Computed values

- bare Ru(0001), O atom (bonded to C and Ru, and to Ru of the surface; O-C 1.29 Å, O-Ru 2.12 Å, O-surface Ru 2.30 Å; one of 2 alike) of intact adsorbed Ru(acac)3, coverage 0.63 per nm²: PBEsol ΔSCF on r2SCAN+rVV10 geometries (remark: not checked against measurements; partly dissociated, with a bond stretched by over 18%) O 1s BE shift from O with 2 bonded H neighbors in H2O vapor (WF of the adsorbate-free surface added) -2.63 eV
- amorphous oxide with a metal composition of In:Ga:Zn = 4:1:1, O atom (of a hydroxyl; neighbours In at 2.09 Å (which has 5 O), In at 2.28 Å (6 O), In at 2.41 Å (6 O); H at 0.972 Å; 0.97 Å from the defect) at interstitial H (charge +1; as a hydroxyl; nearest metals In at 2.5 Å, In at 2.5 Å, In at 2.8 Å, In at 3.0 Å and In at 3.3 Å): HSE06 ΔSCF on r2SCAN geometries (remark: a learned potential made the glass; without the cell's charged background, about 0.2 eV higher per unit of positive charge) core-electron binding energy shift ΔCEBE of O 1s from the O mean in the defect-free film 1.70 eV
- amorphous Ga-Zn oxide (Ga:Zn = 2:1), O atom (neighbours Ga at 1.86 Å (which has 4 O), Zn at 1.98 Å (4 O), Zn at 2.00 Å (5 O)), defect-free, quenched sample 3: r2SCAN ΔSCF (remark: not checked against measurements; a learned potential made the glass) core-electron binding energy shift ΔCEBE of O 1s from the O mean in the defect-free film -0.81 eV
- HfO2 on InGaZn4O7 (both amorphous), O atom (bonded to 1 Ga at 1.88 Å and 3 Zn at 2.02 to 2.17 Å; 5.0 Å from the defect's centre; 5.8 Å into the amorphous InGaZn4O7 from the other interface) at an O vacancy (charge 0; 5.5 Å into the amorphous InGaZn4O7 from the interface) in a stack: HSE06 ΔSCF (remark: atoms' shifts narrowly missed their lab check; one small model of the interface) O 1s BE shift (reference: mean peak position inside the amorphous InGaZn4O7, defect absent) 0.14 eV
- bare Ge(100), with buckled dimers (p(2×2)), O atom (in MoO2; bonded to Mo, and to Ge of the surface) of the adsorbed product of the step MoO2Cl* → MoO2* + Cl* (earlier: MoO2Cl2 dissociates at its bond to Cl), coverage 0.78 per nm²: PBEsol ΔSCF on r2SCAN+rVV10 geometries (remark: not checked against measurements; the product may have lower forms) O 1s core-electron binding energy shift (ΔCEBE) relative to O bound to Mo in an isolated MoO2Cl2 molecule -3.58 eV
- Si4O5N2/Si(001) interface, O atom (bonded to 2 Si at 1.60 to 1.61 Å with an angle of 153°; 3.2 Å from the defect's centre; 2.8 Å into the amorphous Si4O5N2 from the interface) at a Si dangling bond (backed by three Si, a model of the Pb1 centre) with added F (charge 0; 0.4 Å into the Si from the interface) in a stack: HSE06 ΔSCF (remark: atoms' shifts narrowly missed their lab check; one small model of the interface) ΔBE (O 1s, same atom, with defect minus without) -0.10 eV
- orthorhombic-phase (100) Hf0.5Zr0.5O2 on top of a-Al2O3, O atom (bonded to 3 Al at 1.77 to 1.85 Å; 2.7 Å from the defect's centre; 2.4 Å into the amorphous Al2O3 from the interface) at an O vacancy (charge -1; spin moment 1 μB; at the interface) in a stack: PBEsol ΔSCF on HSE06 geometries (remark: atoms' shifts narrowly missed their lab check; one small model of the interface; the alloy is an ordered stand-in; the mean of any spin-split line; includes this model's interface dipole) O 1s core-level binding-energy shift relative to the mean line inside the defect-free orthorhombic Hf0.5Zr0.5O2 0.19 eV
- amorphous oxide with a metal composition of In:Ga:Zn = 2:1:2, hydroxyl's O at interstitial H (charge -1; with two electrons trapped on metals): HSE06 ΔSCF on r2SCAN geometries (remark: a learned potential made the glass; without the cell's charged background, about 0.2 eV higher per unit of positive charge; most sites may ionize in a larger cell; some sites aren't minima in HSE06; most sites include a lasting rearrangement of the glass; most sites are probably less stable than at charge +1) avg. ΔBE(O 1s) (30 sites, vs. mean O BE of the defect-free film) 0.93 eV, lowest O 1s core-level shift among 30 sites, relative to the mean O 1s binding energy of the defect-free film -0.11 eV, XPS binding-energy shift of O 1s from the oxygen average in the defect-free film (highest value among 30 sites) 1.71 eV, O 1s BE shift vs. the defect-free film's O mean (average of the 3 sites with 2 In as bonded neighbors) 0.91 eV, O 1s core-level binding energy shift relative to the O average in the defect-free film, averaged over the 3 sites bonded to 2 In and 1 Ga 1.38 eV, O 1s core-level binding energy shift relative to the O average in the defect-free film, averaged over the 7 sites bonded to 2 In and 1 Zn 0.74 eV
- amorphous In-Ga-Zn oxide (In:Ga:Zn = 1:4:1), O atom (neighbours Ga at 1.84 Å (which has 4 O), Ga at 1.95 Å (5 O), Ga at 2.06 Å (5 O); 3.13 Å from the defect) at an O vacancy (charge 0; the missing O was bonded to 1 In, 1 Ga and 1 Zn; nearest metals Ga at 1.5 Å, In at 1.6 Å, Zn at 2.2 Å, Ga at 3.3 Å and Ga at 3.6 Å): r2SCAN ΔSCF (remark: not checked against measurements; a learned potential made the glass) core-electron binding energy shift ΔCEBE of O 1s from the O mean in the defect-free film 0.20 eV
- monoclinic ZrO2 (space group P21/c), Ga dopant on a Zr site neighboring a Ga dopant on a Zr site (Ga_Zr–Ga_Zr), charge -2, atom: O with 1 Ga at 1.96 Å and 2 Zr at 2.14 to 2.17 Å, 2.0 Å from the defect: r2SCAN ΔSCF (remark: such values missed their lab check) O 1s XPS chemical shift vs. the equivalent site in the defect-free crystal -0.79 eV, ΔEB(O 1s) relative to the perfect-crystal O site average -0.57 eV, initial-state term of ΔEB(O 1s) (defective minus perfect crystal, same site) -0.69 eV, screening contribution to the O 1s binding-energy shift with respect to the corresponding site in the pristine crystal -0.10 eV
- amorphous In-Ga-Zn oxide (In:Ga:Zn = 3:1:1), O atom (of a hydroxyl; neighbours In at 2.17 Å (which has 6 O), In at 2.18 Å (6 O); H at 0.979 Å; 0.98 Å from the defect) at interstitial H (charge -1; as a hydroxyl; nearest metals Ga at 2.6 Å, Ga at 2.7 Å, In at 2.7 Å, In at 2.8 Å and In at 3.2 Å): r2SCAN ΔSCF (remark: a learned potential made the glass; metals trap two of the electrons, and in HSE06 such forms are almost never as stable as charge +1; without the cell's charged background, about 0.2 eV higher per unit of positive charge) core-electron binding energy shift ΔCEBE of O 1s from the O mean in the defect-free film 0.32 eV
- amorphous Ga-Zn-O with Ga:Zn = 1:5, O atom (of a hydroxyl; neighbours Zn at 2.06 Å (which has 4 O), Zn at 2.14 Å (5 O), Ga at 2.15 Å (5 O); H at 0.970 Å; 0.97 Å from the defect) at interstitial H (charge +1; as a hydroxyl; nearest metals Zn at 2.5 Å, Zn at 2.5 Å, Ga at 2.7 Å, Zn at 2.9 Å and Zn at 3.3 Å): LAK ΔSCF on r2SCAN geometries (remark: a learned potential made the glass; without the cell's charged background, about 0.2 eV higher per unit of positive charge) core-electron binding energy shift ΔCEBE of O 1s from the O mean in the defect-free film 2.40 eV